Simulation summary

Calculations on the reaction Ru(cymene)(chd) → C16H21Ru* + H* (by C-H scission; Ru(cymene)(chd) = (1,3-cyclohexadiene)(p-cymene)ruthenium) at a full inhibitor layer of acetylacetone (enol) (bound by Hacac → C5H7O2* + ½ H2; 2.5 per nm²), less one molecule per cell, on Ru (0001), bare (1.57 nm² cell, gas at 10 Pa) with transition-state theory on r²SCAN+rVV10 (remark: not checked against measurements; the top may be a constrained point on the way into the layer; with estimated vibrations) yield an Arrhenius activation energy at 250 °C, relative to the adsorbed state of 0.53 eV, a log10 of the frequency factor for reaction of the adsorbed molecule in s⁻¹ at 250 °C of 12.3, a log10 of the rate constant from the adsorbed state in s⁻¹ at 250 °C of 7.2 and a log10 of the fraction of impinging molecules that react at 250 °C of -2.7. With transition-state theory on rev-vdW-DF2//r²SCAN+rVV10, we obtain for the reaction Hf(NMe2)4 → C8H23HfN4* + H* (by C-H scission; Hf(NMe2)4 = tetrakis(dimethylamido)hafnium) at a full inhibitor layer of bis(dimethylamino)dimethylsilane (bound by SiMe2(NMe2)2 → SiC6H17N2* + ½ H2; 2.0 per nm²), less one molecule per cell, on Mo (110), bare (1.54 nm² cell, gas at 10 Pa) (remark: not checked against measurements; an unconfirmed saddle; the inhibitors move aside, over an unknown barrier; with estimated vibrations) an Arrhenius activation energy at 250 °C, relative to the adsorbed state of 0.59 eV, a log10 of the rate constant from the adsorbed state in s⁻¹ at 250 °C of 7.4, a log10(k_rev/s⁻¹) at 250 °C of 1.7 and a log10 of the fraction of impinging molecules that react at 250 °C of -4.7. With transition-state theory on r²SCAN+rVV10, we obtain for the reaction N-H* + CoCp2 → N-Co(C5H5)* + CpH (CoCp2 = bis(cyclopentadienyl)cobalt) on a-Si3N4 with 4.3 NH2/nm² and 4.3 NH/nm² (1.16 nm² cell, gas at 10 Pa) (remark: this method missed its lab check on sticking probabilities; a lower path may exist; a spin crossing wasn't calculated; its edge-sharing tetrahedra may be unusually reactive; one patch of a glass that a learned potential made; the slab has a lower form) an Arrhenius activation energy at 250 °C, relative to the adsorbed state of 1.33 eV, a log10 of the frequency factor for reaction of the adsorbed molecule in s⁻¹ at 250 °C of 11.4, a log10 of the rate constant from the adsorbed state in s⁻¹ at 250 °C of -1.3, a log10(k_rev/s⁻¹) at 250 °C of 5.9 and a log10 of the fraction of impinging molecules that react at 250 °C of -12.4. Calculations on the reaction [C5H9O2]* + MoO2Cl2 → Cl* + [C5H9O2]MoO2Cl* at a full inhibitor layer of pivalic acid (bound by tBuCOOH → C5H9O2* + ½ H2; 3.9 per nm²) on bare TiN(100) (1.78 nm² cell, gas at 10 Pa) with transition-state theory on optB88-vdW//r²SCAN+rVV10 (remark: not checked against measurements; from a constrained structure, not a true saddle; its electronic state is in doubt; the adsorbed precursor is ionized, so this holds only at about one per cell; the reference layer relaxed to a lower form; with estimated vibrations) yield an Arrhenius activation energy at 400 °C, relative to the adsorbed state of 3.49 eV and a log10 of the rate constant from the adsorbed state in s⁻¹ at 400 °C of -15.6. Calculations on the reaction N-H* + HfCp2Cl2 → N-Hf(C5H5)2Cl* + HCl (HfCp2Cl2 = dichlorobis(cyclopentadienyl)hafnium) on AlN(0001) surface terminated by NH2 on three quarters of the top Al and by NH3 on the remaining quarter (1.00 nm² cell, gas at 10 Pa) with transition-state theory on r²SCAN+rVV10 (remark: this method missed its lab check on sticking probabilities; a higher saddle may lie on the way; an upper limit; the polar slab has an unscreened field) yield an Arrhenius activation energy at 250 °C, relative to the adsorbed state of 1.74 eV, a log10 of the frequency factor for reaction of the adsorbed molecule in s⁻¹ at 250 °C of 12.4, a log10 of the rate constant from the adsorbed state in s⁻¹ at 250 °C of -4.4 and a log10 of the fraction of impinging molecules that react at 250 °C of -16.6. Calculations on the reaction O-H* + Hf(NMe2)4 → O-Hf(NMe2)3* + HNMe2 (Hf(NMe2)4 = tetrakis(dimethylamido)hafnium) at a full inhibitor layer of bis(dimethylamino)dimethylsilane (bound by SiMe2(NMe2)2 + H* → SiC4H12N* + C2H7N; 1.8 per nm²) on amorphous Al2O3 with 7.2×10¹⁴ OH/cm² (1.11 nm² cell, gas at 10 Pa) with transition-state theory on r²SCAN+rVV10 (remark: not checked against measurements; one patch of a glass that a learned potential made; the slab has a lower form; the top may be a constrained point on the way into the layer; with estimated vibrations) yield an Arrhenius activation energy at 250 °C, relative to the adsorbed state of 0.27 eV, a log10 of the frequency factor for reaction of the adsorbed molecule in s⁻¹ at 250 °C of 8.2, a log10 of the rate constant from the adsorbed state in s⁻¹ at 250 °C of 5.6, a log10(k_rev/s⁻¹) at 250 °C of 5.3 and a log10 of the fraction of impinging molecules that react at 250 °C of -8.4. With transition-state theory on r²SCAN+rVV10, we obtain for the reaction O-H* + Ru(EtCp)2 → O-Ru(EtCp)* + EtCpH (Ru(EtCp)2 = bis(ethylcyclopentadienyl)ruthenium) on 4H-SiC(0001) surface with one OH group bonded to each topmost Si (0.98 nm² cell, gas at 10 Pa) (remark: this method missed its lab check on sticking probabilities; a higher saddle may lie on the way; crowded by its periodic images; on the hexagonally stacked one of this polytype's two terraces; the saddle covers only part of the step) an Arrhenius activation energy at 250 °C, relative to the adsorbed state of 2.78 eV, a log10 of the frequency factor for reaction of the adsorbed molecule in s⁻¹ at 250 °C of 11.5, a log10 of the rate constant from the adsorbed state in s⁻¹ at 250 °C of -15.3, a log10(k_rev/s⁻¹) at 250 °C of 10.7 and a log10 of the fraction of impinging molecules that react at 250 °C of -26.3. With transition-state theory on optB88-vdW//r²SCAN+rVV10, we obtain for the reaction Ru(tmm)(CO)3 → Ru(tmm)(CO)2* + CO (Ru(tmm)(CO)3 = tricarbonyl(trimethylenemethane)ruthenium) at a full inhibitor layer of (dimethylamino)trimethylsilane (bound by SiMe3(NMe2) + H* → SiC3H9* + C2H7N; 2.8 per nm²), less one molecule per cell, on Cu2O(100) with 5.6×10¹⁴ cm⁻² bridging OH (copper native oxide model) (1.43 nm² cell, gas at 10 Pa) (remark: not checked against measurements; with estimated vibrations) an Arrhenius activation energy at 250 °C, relative to the adsorbed state of 1.96 eV, a log10 of the rate constant from the adsorbed state in s⁻¹ at 250 °C of -7.0, a log10(k_rev/s⁻¹) at 250 °C of 9.2 and a log10 of the fraction of impinging molecules that react at 250 °C of -17.0. With transition-state theory on ωB97M-V//r²SCAN+rVV10, we obtain for the reaction OH* + AcOH → OAc* + H2O (AcOH = acetic acid) on amorphous HfO2 with 6.7×10¹⁴ OH/cm² (1.19 nm² cell, gas at 10 Pa) (remark: r2SCAN+rVV10 missed its lab check on sticking probabilities; one patch of a glass that a learned potential made; with estimated vibrations) an Arrhenius activation energy at 250 °C, relative to the adsorbed state of 0.27 eV, a log10 of the rate constant from the adsorbed state in s⁻¹ at 250 °C of 10.6, a log10(k_rev/s⁻¹) at 250 °C of 12.5 and a log10 of the fraction of impinging molecules that react at 250 °C of 0.0. Calculations on the reaction Ru(C5H5)(CO)2* + H2 → RuH(C5H5)(CO)2* + H* (with that H on an atom that held the fragment, and then RuC7H6O2 leaves to the gas) on amorphous SiO2 with 4.1 OH per nm², carrying the product of O-H* + RuCpEt(CO)2 → O-Ru(C5H5)(CO)2* + C2H6 (1.45 nm² cell, gas at 10 Pa) with transition-state theory on ωB97M-V//r²SCAN+rVV10 (remark: not checked against measurements; one patch of a glass that a learned potential made; the precursor's own reaction is doubtful; the slab has a lower form) yield an Arrhenius activation energy at 250 °C, relative to the adsorbed state of 1.19 eV, a log10 of the rate constant from the adsorbed state in s⁻¹ at 250 °C of 0.5, a log10(k_rev/s⁻¹) at 250 °C of -1.3, a k_B T² d ln k_des/dT for the gaseous product at 250 °C of 0.87 eV, a log10 k in s⁻¹ for the product desorption step at 250 °C of 10.2 and a log10 of the fraction of impinging molecules that react at 250 °C of -12.6. Calculations on the reaction [C4H9S]* + AlMe2(OiPr) → Me* + [C4H9S]AlMe(OiPr) (AlMe2(OiPr) = isopropoxodimethylaluminium) at a full inhibitor layer of butanethiol (bound by BuSH → C4H9S* + ½ H2; 6.1 per nm²), less one molecule per cell, on Cu (111), bare (1.48 nm² cell, gas at 10 Pa) with transition-state theory on r²SCAN+rVV10 (remark: not checked against measurements; an unconfirmed saddle; with estimated vibrations) yield an Arrhenius activation energy at 250 °C, relative to the adsorbed state of 1.05 eV, a log10 of the frequency factor for reaction of the adsorbed molecule in s⁻¹ at 250 °C of 13.1, a log10 of the rate constant from the adsorbed state in s⁻¹ at 250 °C of 2.9, a log10(k_rev/s⁻¹) at 250 °C of 12.1 and a log10 of the fraction of impinging molecules that react at 250 °C of -9.2. Calculations on the reaction MoO2Cl2 → MoOCl2* + O* at a full inhibitor layer of pyridine (bound by pyridine → C5H4N* + ½ H2; 4.7 per nm²), less one molecule per cell, on W (110), bare (1.48 nm² cell, gas at 10 Pa) with transition-state theory on optB88-vdW//r²SCAN+rVV10 (remark: not checked against measurements; from a constrained structure, not a true saddle; its electronic state is in doubt; the inhibitors move aside, over an unknown barrier; the rate leaves out the wait in a deeper state, so may be far too fast; the top may be a constrained point on the way into the layer; with estimated vibrations) yield an Arrhenius activation energy at 400 °C, relative to the adsorbed state of 0.81 eV, a log10 of the rate constant from the adsorbed state in s⁻¹ at 400 °C of 7.5, a log10(k_rev/s⁻¹) at 400 °C of -8.4 and a log10 of the fraction of impinging molecules that react at 400 °C of 0.0. Calculations on the reaction Cl* + AsH3 → AsH2* + HCl on Si(100)-(2×1), with one Cl on each dimer atom (1.18 nm² cell, gas at 10 Pa) with transition-state theory on r²SCAN+rVV10 (remark: this method missed its lab check on sticking probabilities) yield an Arrhenius activation energy at 250 °C, relative to the adsorbed state of 1.09 eV, a log10 of the frequency factor for reaction of the adsorbed molecule in s⁻¹ at 250 °C of 10.6, a log10 of the rate constant from the adsorbed state in s⁻¹ at 250 °C of 0.2, a log10(k_rev/s⁻¹) at 250 °C of 8.3 and a log10 of the fraction of impinging molecules that react at 250 °C of -13.2. With transition-state theory on r²SCAN+rVV10, we obtain for the reaction Ge-H* + Ru(tmm)(CO)3 → Ge-Ru(CO)3(tmm·H)* (Ru(tmm)(CO)3 = tricarbonyl(trimethylenemethane)ruthenium) on H-terminated Si0.5Ge0.5(100)-(2×1) (one H per dimer atom) (1.22 nm² cell, gas at 10 Pa) (remark: this method missed its lab check on sticking probabilities; from a constrained structure, not a true saddle; one random arrangement of the alloy; with estimated vibrations) an Arrhenius activation energy at 250 °C, relative to the adsorbed state of 1.41 eV, a log10 of the frequency factor for reaction of the adsorbed molecule in s⁻¹ at 250 °C of 12.2, a log10 of the rate constant from the adsorbed state in s⁻¹ at 250 °C of -1.4, a log10(k_rev/s⁻¹) at 250 °C of -6.0 and a log10 of the fraction of impinging molecules that react at 250 °C of -15.2.